Computed values

| compound | space group | case | method | result |
|---|---|---|---|---|
| Rh₂FeGe | I4/mmm | - | PBEsol | lattice parameter a 3.951 Å; length of lattice vector c 6.749 Å; ρ 10.54 g cm⁻³; mean NN distance 2.598 Å; min. internuclear distance 2.598 Å |
| Hf4Pd2Ag5Au | I4mm | - | r2SCAN | density of states N(E) averaged over approximately EF ± 0.4 eV 0.371 states/eV per atom; E_mix (ref. Hf₂PdAu₃ and Hf₂PdAg₃, both P4mm) -4.258 meV/atom |
| Al₂BiLaO₆ | R32 | Pb atom occupying a Bi lattice site, substitution level 1/4 | r2SCAN | lattice parameter a 5.365 Å; length of lattice vector c 13.06 Å; mean dopant–neighbour distance over the 3 closest atoms 2.384 Å; relative change in volume per atom 0.220 % |
| Cu2In2SiGeSe8 | C2 | - | HSE06 | computed energy gap 2.04 eV |